Simulation summary

| formula | space group | system | functional | remark | residual electrical resistivity of the up-spin subband alone (initial moments taken as spin up) [μΩ-cm] | ρ0↓ (↓ = spin antiparallel to the starting moments) [μΩ-cm] |
|---|---|---|---|---|---|---|
| AlCo | Pm-3m, no. 221 | random distribution of aluminum vacancies, 24% of Al sites or 11.8 defects per 100 total sites, initial magnetic moments parallel, no phonons, isotropic average | LDA + Kubo-Greenwood on PBEsol geometries | over 15% unsure, as the sampled cells differ; not fully relaxed | 150 | 210 |
| Co2Si | Pnma, no. 62 | oxygen atoms inserted at random interstitial positions, 12.0 per 100 host sites, ferromagnetic initial configuration, static lattice, directionally averaged | r2SCAN + Kubo-Greenwood on PBEsol geometries | not checked against measurements; the host has few or slow carriers, so it may be off severalfold; any ferromagnetism of this host is weak, and may not be real; this functional tends to overestimate metals' moments | 330 | 730 |